{"compound": "monoclinic ordered Mg0.5Cd0.25Zn0.25Se", "space_group": "Cm, monoclinic", "method": "HSE06", "bulk modulus [GPa]": 52}
{"compound": "hexagonal W5MoN6", "space_group": "P-6m2, hexagonal", "method": "PBEsol", "bulk modulus [GPa]": 396}
{"compound": "tetragonal ordered NaIn0.5Ga0.5S2", "space_group": "I-42m, tetragonal", "method": "PET-MAD-S 1.6 (machine-learned potential)", "bulk modulus [GPa]": 43}
{"compound": "tetragonal B2AsSb", "space_group": "P-4m2, tetragonal", "method": "r²SCAN", "bulk modulus [GPa]": 119}
{"compound": "orthorhombic ZrInSb2", "space_group": "Amm2, orthorhombic", "method": "PET-OMat-S (machine-learned potential)", "bulk modulus [GPa]": 68}
{"compound": "cubic CaCd2La", "space_group": "Fm-3m, cubic", "method": "PBEsol", "bulk modulus [GPa]": 45}
{"compound": "tetragonal MgFeNi2C", "space_group": "P4/mmm, tetragonal", "method": "PBEsol", "bulk modulus [GPa]": 197}
{"compound": "tetragonal HgGaAlSe4", "space_group": "I-4, tetragonal", "method": "PBEsol", "bulk modulus [GPa]": 36}